- Mg6NPBi2 in Fm-3m: DD-r2SCANH computed band gap 1.2 eV